Computed values

Sc2MnS4 (110) in Imma, orthorhombic; DFT-r2SCAN; E_surf: 0.48 J/m^2
lithium hydride (210) in F-43m, cubic; DFT-r2SCAN; E_surf: 0.66 J/m^2
jacobsite (manganese ferrite), (311) surface; r2SCAN+U; E_surf: 1.44 J/m^2
HgPt (20-21) in P6/mmm, hexagonal; DFT-r2SCAN; E_surf: 0.99 J/m^2
Ni2Mn2H (010) in Cmce, orthorhombic; DFT-r2SCAN; E_surf: 1.45 J/m^2
arsenic telluride (021) in Cmc2_1, orthorhombic; r2SCAN+D4; E_surf: 0.21 J/m^2
ordered AgHg0.5Zn0.5Br2 (211) in I-42m, tetragonal; DFT-r2SCAN (remark: perhaps lowered by a distortion); E_surf: 0.05 J/m^2
magnesium telluride (301) in P4_2/mnm, tetragonal; r2SCAN+rVV10 (remark: perhaps lowered by a distortion); E_surf: 0.38 J/m^2